Simulation summary

TlNdTe2 (space group R-3m) by WC → net magnetic moment μ 0.76 μ_B/atom
yttrium orthotantalate (space group P2_1), +2.4% biaxial strain in the (001) plane by PBEsol → lattice parameter a 5.258 Å, lattice constant b 5.304 Å, lattice constant c 5.241 Å, density 7.675 g/cc, average nearest-neighbour interatomic distance 2.042 Å, minimum first-shell distance around Y 2.187 Å; vs measured: unstrained YTaO4 (phase not stated): density 7.5 g/cm³ (Nb-activated phosphor)
HfSSe (space group P-3m1), at 4 GPa by rev-vdW-DF2 (remark: doubtful: the gap is so narrow that the bands may be crossed or inverted) → calculated lowest direct bandgap 0.928 eV
CaY2CrO6 (space group R-3), -3% biaxial strain in the (0001) plane by r²SCAN → net magnetic moment μ 0.20 μ_B/atom
ZrV2SSe5 (space group P3m1), -3.6% biaxial strain in the (0001) plane by PBE+D3(BJ) → lattice parameter a 3.348 Å, lattice constant c 17.90 Å, density 5.924 g/cc, average nearest-neighbour interatomic distance 2.504 Å, minimum first-shell distance around Se 2.482 Å, longest center-to-vertex distance in the Se coordination polyhedron 2.649 Å
NbAs (space group I41md), -1.5% uniaxial strain along [100] by PET-OMat-S+D3(BJ) (machine-learned potential) → elastic strain energy 1.906 meV/atom, uniaxial stress σ (positive in tension) -2.441 GPa
ZrTi3Si4 (space group Pmmm), +2% uniaxial strain along [100] by PBEsol → N(E) within ~0.2 eV of E_F 0.569 states/eV per atom, elastic strain energy 2.066 meV/atom, uniaxial stress σ (positive in tension) 2.194 GPa
TaSbO5 (space group Amm2) by PBE → calculated band gap E_g 0.61 eV
Hg5Zn3S7Se (space group P3m1), -1.5% biaxial strain in the (11-20) plane, other dimensions held by PBE → average nearest-neighbour interatomic distance 2.459 Å, minimum first-shell distance around S 2.328 Å, longest center-to-vertex distance in the S coordination polyhedron 2.552 Å
WMoS3Te (space group P3m1), -3% biaxial strain in the (0001) plane by PBE+D3(BJ) → relative change in the (0001) interplanar spacing 1.095 %
Fe7Co4Ni3 (space group P4/mmm) by PBE → net magnetic moment μ 1.98 μ_B/atom
β-Y2Si2O7 (space group C2/m) by PBEsol → bulk modulus 145 GPa; vs measured: Y2Si2O7 (γ, P21/c): bulk modulus 112 GPa (ceramic)
baria (space group P4/nmm), on the lattice of PbO by PBE+D3(BJ) → calculated lowest direct bandgap 2.643 eV; vs measured: unstrained BaO (NaCl type, Fm-3m): smallest direct gap 3.98 eV (single crystal, 2 K, direct gap at X point)
beta-manganese monoboride, at 1.5 GPa by LDA → N(E) within ~0.2 eV of E_F 0.472 states/eV per atom, spin polarization near the Fermi level 31.41 %, maximum spin magnetic moment on a single atom 1.968 μ_B
Co4HfZrSi4 (space group Cmmm), at 5 GPa by LAK → N(E) within ~0.2 eV of E_F 0.394 states/eV per atom
SiSn (space group R3m), -0.5% biaxial strain in the (0001) plane by PBEsol → relative change in the (0001) interplanar spacing 0.269 %